Calculated properties

formula & space group & system & theory & remark & largest spin moment on one atom [μB] \\
\hline
Cs2AgAlCl6 & Fm-3m & neutral Cs vacancy, 40-atom cell & PBE+D3(BJ) & - & 0.109 \\
rutile GeO2 & - & nitrogen-on-oxygen substitution (N_O), 1 in 16 & GGA-PBEsol & doubtful & 0.601 \\
TaMoO4 & P21/c & - & GGA-PBE & - & 2.362 \\
CuCrHfSe4 & P2/m & - & r²SCAN & - & 3.073 \\